Calculated properties

fcc aluminum, vacancy-assisted diffusion of substitutional Ag on Al sites / DFT (r2SCAN) / three-dimensional migration energy: 0.77 eV / highest saddle-point energy for solute jumps: 0.56 eV / Arrhenius activation energy for diffusion: 1.42 eV / vacancy formation energy (E<sub>vf</sub>): 0.79 eV / solute-vacancy binding energy (positive = attractive): 0.13 eV; vs measured: Al (fcc, Fm-3m): activation energy of diffusion = 1.21 eV (for Ag)
GeO2, Ag migration by the interstitial mechanism, rutile, charge +2, unpaired electrons: 1 / hybrid DFT (HSE06) (remark: this method missed its lab check) / migration barrier along [0 0 1]: 0.34 eV
rutile tin dioxide, interstitial Cu / r²SCAN with HSE06 band edges / ZPL (h⁺ capture at q = +1): 2.19 eV / relaxation energy E<sub>rel</sub> (hole capture, initial charge +1): 0.90 eV / average phonon energy for hole capture in charge state +1: 56 meV / lower bound on the Huang–Rhys factor S for hole capture in charge state +1: 16.2 / classical barrier for nonradiative hole capture in charge state +1: 0.46 eV / luminescence peak if a centre of charge +1 captures a hole radiatively: 1.29 eV
AlB2-type zirconium diboride, dilute La substitutional on Zr / DFT (r2SCAN) (remark: with a chemical potential of -3.19 eV for the replaced atom) / ΔH<sub>sol</sub> (elemental solute reference): 1.00 eV
ZnCu<sub>2</sub>GeTeS<sub>3</sub> (010) surface (Cm, #8), terminated by S over Cu, from the bulk band edges / hybrid DFT (HSE06) / valence band maximum below the vacuum level: 5.82 eV
Dy<sub>2</sub>OS<sub>2</sub> (Pnma, #62), N substitutional on O / hybrid DFT (HSE06) (remark: 4f levels left out) / (−/0) CTL above the VBM: 0.68 eV / (−/0) CTL below the CBM: 2.45 eV
GdTa3O9 (P21/m), (10-1) surface, ending in 2 O over Gd and O / DFT (r2SCAN) / magnetization integrated within the sphere around each topmost Gd atom: 6.78 Bohr magnetons
zinc tin antimonide (ZnSnSb<sub>2</sub>) (I-42d, #122) / r²SCAN+rVV10 with HSE06 band edges / p-type pinning level above the valence band edge: -0.40 eV / E<sub>C</sub> − E<sub>F</sub> at the n-type dopability limit: -0.01 eV
Fe<sub>8</sub>N (001) surface (I4/mmm, #139), terminated by a half-occupied layer of Fe over 2 Fe and, on the other side, terminated by a half-occupied layer of Fe over Fe<sub>4</sub>N / DFT (r2SCAN) / averaged surface energy E<sub>surf</sub>: 2.38 J m-2 / average isotropic surface stress (positive = tensile): 2.4 N/m
Ba2LaTaO6 (C2/m), (111) surface, ending in O over O and O / DFT (r2SCAN) / theoretical energy gap at the surface: 3.96 eV
AlFe<sub>3</sub>C (10-11) surface (R-3m, #166), terminated by Fe<sub>2</sub>C over FeAl / DFT (r2SCAN) / E<sub>vac</sub> − E<sub>F</sub>: 4.92 eV
ZnBa<sub>2</sub>B<sub>6</sub>O<sub>12</sub> (001) surface (P-1, #2), terminated by Zn over O / DFT (r2SCAN) / E<sub>surf</sub>: 0.18 J m-2
BiMnBaF (100) surface (P4/nmm, #129), terminated by BiMnBaF over BiMnBaF / r²SCAN+rVV10 / magnetization integrated within the sphere around each topmost Mn atom: 4.26 Bohr magnetons
PdGeSeS<sub>2</sub> (C2/m, #12), Se-on-S antisite, site 4i at 0.13 0 0.96, in the growth that favours it most / r²SCAN+rVV10 with HSE06 band edges / formation energy with the Fermi level at midgap: -0.07 eV
ilmenite-type zinc metatitanate (R-3, #148), missing O atom / r²SCAN with HSE06 band edges (remark: further charges may be stable) / spectral width of the emission at room temperature (h⁺ capture, initial q = 0): 0.65 eV
lithium oxide (Li<sub>2</sub>O) (Pnma, #62), C substitutional on O / r²SCAN with HSE06 band edges (remark: further charges may be stable) / (2+/4+) CTL above the VBM: 1.63 eV / (2+/4+) CTL below the CBM: 5.86 eV / (0/2+) CTL above the VBM: 2.32 eV / (0/2+) CTL below the CBM: 5.17 eV / (−/0) CTL above the VBM: 3.73 eV / (−/0) CTL below the CBM: 3.76 eV
strontium zinc tungstate (Sr<sub>2</sub>ZnWO<sub>6</sub>) (P2<sub>1</sub>/c, #14), Fe substitutional on Zn / r²SCAN with HSE06 band edges (remark: further charges may be stable; The perfect crystal gains by a distortion that a defect or a carrier set off in another calculation, so it is probably unstable at 0 K, and these numbers are for the undistorted form) / (−/0) CTL above the VBM: 3.94 eV / (−/0) CTL below the CBM: 0.64 eV / (2−/−) CTL above the VBM: 4.19 eV / (2−/−) CTL below the CBM: 0.39 eV
CeRuB2 (Pnma), (100) face, Ru termination above 2 B / DFT (r2SCAN) / E<sub>vac</sub> − E<sub>F</sub>: 3.76 eV
GaN (P63mc), Co migration by the interstitial mechanism, wurtzite, charge +1, unpaired electrons: 2 / hybrid DFT (HSE06) / migration barrier in the (0 0 1) plane: 1.22 eV
YV<sub>x</sub>Al<sub>1−x</sub>O<sub>3</sub> (x = 0.25) (Pnma, #62), randomly mixed alloy / r²SCAN+U / formation energy per atom: -3.61 eV atom⁻¹
CaSb2O4 (C2/m), (60-1) surface, ending in half a plane of Sb over O, O, O, half a plane of Sb, Ca, half a plane of Sb, O, O, O, O, O, half a plane of Sb and Ca, from the bulk band edges / hybrid DFT (HSE06) / conduction band minimum below the vacuum level: 2.05 eV
Ba<sub>3</sub>AlB<sub>3</sub>O<sub>9</sub> (R-3, #148), interstitial H / hybrid DFT (HSE06) / (−/+) CTL above the VBM: 3.49 eV / (−/+) CTL below the CBM: 2.85 eV
MoW<sub>2</sub>Se<sub>6</sub> (P-6m2, #187), interstitial H / hybrid DFT (HSE06) / (0/+) CTL above the VBM: 1.18 eV / (0/+) CTL below the CBM: 0.36 eV
Al<sub>4</sub>BaO<sub>7</sub> (Pnma, #62), N substitutional on O, site 8d at 0.19 0.53 0.15, in the growth that favours it most / r²SCAN with HSE06 band edges / ΔE<sub>f</sub>(q = +3) with the Fermi energy at the VBM: -1.18 eV / ΔE<sub>f</sub>(q = +2) with the Fermi energy at the VBM: -0.52 eV / ΔE<sub>f</sub>(q = 0) with the Fermi energy at the VBM: 2.31 eV / ΔE<sub>f</sub>(q = -1) with the Fermi energy at the VBM: 4.75 eV